Calculated properties

[LAK] Mo2WNbS8 in Pmm2, No. 25 (remark: doubtful: it includes the strain energy of another functional's geometry): ΔE_mix vs. Pmmn WMoS4 and Pmmn NbMoS4 = 8.581 meV/atom